Computed values

interstitial H in amorphous InGaZnO4 of low density (5.53 g/cm³), 168-atom sample no. 4 by HSE06 (relaxed in HSE06) + transition-state theory with r2SCAN prefactors (remark: a learned potential made the glass; the activation energy is too high, to judge by measurements; corrected for the glass's own relaxation) → log10 of the defect's diffusivity in cm²/s (charge +1, at 100 °C) -18.6, log10 of the defect's diffusivity in cm²/s (charge +1, at 200 °C) -15.1, log10 of the defect's diffusivity in cm²/s (charge +1, at 300 °C) -12.8, log10 of the defect's diffusivity in cm²/s (charge +1, at 400 °C) -11.2